DFT results

According to r2SCAN+rVV10, a random substitutional alloy of Mo(Se$_{0.625}$S$_{0.375}$)$_2$ [P6$_3$/mmc, #194] has a mixing energy of 1.9 meV/atom, an interaction parameter of 0.012 eV per shared site, a density of 6.13 g/cm³ and a volume above Vegard's law of 0.6 %.
At the r2SCAN level, a random substitutional alloy of Zr$_{0.625}$V$_{0.375}$O$_2$ [P2$_1$/c, #14] (remark: The cell didn't keep the structure that is given, since its atoms lie 0.33 Å (rms) from their sites, so its values are those of a distorted form) shows a mixing energy of 31.8 meV/atom, an interaction parameter of 0.407 eV per shared site, a net spin moment of 0.12 μB/atom, a density of 5.45 g/cm³ and a volume above Vegard's law of 2.1 %.